formula  system  method  remark  C_Q(¹¹⁵In) [MHz]  η (EFG)
amorphous ternary oxide containing indium and zinc in a mole ratio of 5 to 1  In atom (bonded to 5 O; 3.89 Å from the defect) at an O vacancy (charge +2; the missing O was bonded to 3 In; nearest metals In at 2.3 Å, In at 2.5 Å, In at 3.2 Å, In at 3.6 Å and In at 3.7 Å)  r2SCAN  such values missed their lab check, which had only other elements; a learned potential made the glass; includes a lasting rearrangement of the glass  198  0.28